## Al/Co-terminated CoAl(110) with one Al atom 4.1 Å below the surface replaced by Zn
rev-vdW-DF2 results
Zn height above the topmost atoms of the clean surface: -4.12 Å
off-center displacement of Zn: 0.00 Å
shortest Zn–Co distance: 2.46 Å
shortest Zn–Al distance: 2.83 Å
Bader charge on Zn: 0.09 e
maximum host-atom displacement: 0.02 Å

## Zn_Mo in MoSi$_2$(112) (tetragonal, Si-terminated, site depth 3.1 Å)
rev-vdW-DF2 results
Zn height above the topmost atoms of the clean surface: -3.21 Å
off-center displacement of Zn: 0.15 Å
shortest Zn–Si distance: 2.55 Å
shortest Zn–Mo distance: 3.09 Å
Bader charge on Zn: 0.13 e
maximum host-atom displacement: 0.28 Å

## Zn substituting for one Nb atom at a depth of 1.2 Å in Si-terminated NbSi$_2$(10$\bar{1}$2)
rev-vdW-DF2 results
Zn height above the topmost atoms of the clean surface: -0.63 Å
off-center displacement of Zn: 0.61 Å
shortest Zn–Si distance: 2.69 Å
shortest Zn–Nb distance: 3.17 Å
Bader charge on Zn: 0.22 e
maximum host-atom displacement: 0.59 Å